Simulation summary

| formula | symmetry | functional | high-frequency edge of the phonon DOS [cm-1] | zone-center wavenumber ν<sub>LO</sub> of the highest longitudinal mode [cm-1] | first moment of the normalized phonon density of states [cm-1] | T<sub>D</sub> derived from the average phonon frequency [K] | widest phononic band gap [cm-1] | zero-point vibrational energy [meV atom⁻¹] |
|---|---|---|---|---|---|---|---|---|
| CaTa<sub>4</sub>O<sub>11</sub> | P6<sub>3</sub>22, hexagonal | r2SCAN meta-GGA | 913 | 908 | 374 | 717 | 20 | 69.5 |